Simulation summary

1. amorphous InGaZnO4 of low density (5.53 g/cm³), O atom (bonded to 1 In, 1 Ga and 1 Zn at 1.82 to 2.11 Å), defect-free, quenched sample 8: r2SCAN with semicore states (remark: such values missed their lab check; a learned potential made the glass) ¹⁷O quadrupole coupling C_Q (eQV_zz/h) 5.72 MHz